| Compound | Symmetry | Case | Method | Density of electronic states g(E) within roughly 0.2 eV on either side of the Fermi level [states/eV per atom] |
|---|---|---|---|---|
| ScZr2Ni2(100) slab | P4/mbm, #127 | 3.6 Å film | r²SCAN+rVV10 | 1.154 |
| Ti2Nb2CN3(110) slab | P4/mmm, #123 | 10.8 Å film | LDA | 0.414 |